First-principles data

Calculations on the La-Y-Ag compound La2Y3Ag3 [No. 71] with r2SCAN yield an optical absorption per unit volume of a small spherical particle in water between 400 and 700 nm of 26 μm²/μm³ and an optical absorption per unit volume of a small spherical particle in water between 700 and 1350 nm of 5.3 μm²/μm³.

Calculations on ordered SnI0.5Cl1.5 [No. 12] with r2SCAN+rVV10 yield a V_zz at the I nucleus of -26.8 ×10²¹ V/m², a η of the EFG at I of 0.17, an unsigned quadrupole coupling constant (QCC) of I of 445 MHz and a position of the highest-frequency peak in the iodine NQR spectrum of 133 MHz.